Calculated properties

1. loss of one H atom from adsorbed IrH(PF₃)₄ to the Ir(111) surface, leaving Ir(PF₃)₄* and H*, at a phosphorus precoverage of 5.0 atoms per nm², slab area 1.61 × 10⁻¹⁴ cm² per cell: rev-vdW-DF2 (remark: this method puts whole depositions too far uphill) ΔE_rxn (species adsorbed separately) -0.42 eV
2. Si₂H₆ decomposition (Si₂H₆* → 2 SiH₃*) on Si-terminated Mo₃Si(110) predosed with 3.7 PF₃ per nm², slab area 1.35 × 10⁻¹⁴ cm² per cell: optB88-vdW//rev-vdW-DF2 (remark: not checked against measurements; the layer rearranges into a higher form than its reference, and a lower one may exist) ΔE_rxn (species adsorbed separately) -0.36 eV